{"formula": "TlCa7YCu7F32", "sg": "P2", "xc": "r2SCAN+U", "density [g/cm³]": 4.12, "energy above competing phases [meV/atom]": 46}
{"formula": "MnCo7As24", "sg": "R-3", "xc": "r²SCAN", "density [g/cm³]": 6.73, "energy above competing phases [meV/atom]": 19, "cohesive energy [eV/atom]": 3.55, "states at Fermi level [per eV per atom]": 0.16}